G0W0+BSE run on K2BrCl (space group P4/nmm), 2 + 2 superlattice finished: refractive index at 589 nm with excitons = 1.619
HSE06+BSE run on Lu2H2ClI3 (space group P3m1) finished: refractive index at 589 nm with excitons = 2.488
HSE06+BSE run on post-perovskite MgGeO3 (space group Cmcm) finished: refractive index at 589 nm with excitons = 1.927 [experiment: MgGeO3 (phase not stated): refractive index = 1.759 (at 589 nm, greatest principal value)]
HSE06+BSE run on Li₃AgH₄S₄ (space group P2) finished: refractive index at 589 nm with excitons = 2.106